First-principles data

- decomposition of chemisorbed NO into nitrogen and oxygen adatoms on Mo(110) pre-covered with 10.7 oxygen atoms per nm², in-plane cell area 1.12 nm²: RPBE//rev-vdW-DF2 (remark: the layer has a lower arrangement that the search missed; the barrier may be too high, as the path starts above the reactants' lowest state; the layer rearranges into a higher form than its reference, and a lower one may exist; no saddle was found on the path; the clean surface's value is doubtful) change in peak energy of the proposed reaction pathway from the clean surface, both referenced to the gas phase 1.23 eV
- the reaction MoO2* → MoO* + O* on Si-terminated tetragonal MoSi2(112) precovered with 16.9 Si per nm², 1.24 nm² cell: optB88-vdW//rev-vdW-DF2 (remark: the same calculation in rev-vdW-DF2 missed its lab check on clean surfaces' barriers; the layer has a lower arrangement that the search missed; the barrier may be far too high, as the path may not begin at the reactant's lowest pose; the surface itself rearranges; counts from the reactant's rearranged layer; the clean surface was searched harder than the layer; no saddle was found on the path) change in peak energy of the proposed reaction pathway from the clean surface, both referenced to the gas phase -0.07 eV
- the reaction IrF6* → IrF5* + F* on Ir(111) precovered with 11.6 Al per nm², 1.03 nm² cell: r²SCAN+rVV10//rev-vdW-DF2 (remark: the same calculation in rev-vdW-DF2 missed its lab check on clean surfaces' barriers; the surface itself rearranges; the search may have missed a lower arrangement of the layer; no saddle was found on the path; it binds differently on the clean surface; further bonds break past the saddle) change in peak energy of the proposed reaction pathway from the clean surface, both referenced to the gas phase -4.71 eV
- reaction Ni(CO)4* → Ni(CO)3* + CO* on Al/Ni-terminated NiAl(110) precovered with 2.1 C2H5 per nm², in-plane cell area 0.94 nm²: RPBE//rev-vdW-DF2 (remark: no saddle was found on the path; it binds differently on the clean surface; the top lies below the separated reactants or products) change in peak energy of the proposed reaction pathway from the clean surface, both referenced to the gas phase -0.83 eV